Calculated properties

formula, system, functional, remark, ⁶⁹Ga isotropic hyperfine coupling [MHz], ⁶⁹Ga anisotropic hyperfine parameter b (A∥ = a + 2b) [MHz]
monoclinic Ga2O3, "Ag substituting for Ga, charge +1, spin 1/2, on the Ga site with 6 O at a mean 2.00 Å, about C1 symmetry, nucleus: Ga with 4 O at 1.83 to 1.85 Å, 1.85 Å from the atom with the most spin", hybrid DFT (HSE06), the isotropic part lacks core polarization, -36.7, 2.60